crystal  system  theory  remark  stable charge state q for all Fermi levels in the 4H-SiC gap [e]
C-for-Si substitution in the near-interface region of SiO2 on polar-oriented 4H-SiC  6.4 Å into the 4H-SiC from interface 2, the C face, (000-1), of 4H-SiC against SiO2  TASK  one site in one model; shallow levels aren't counted  0.00